Sc2AlRu (space group P4/mmm)
functional: PBEsol
remark: doubtful: the cell and its end members may not have kept one structure
alloy formation enthalpy from the Pm-3m parent compounds ScRu and ScAl: -31.97 meV/atom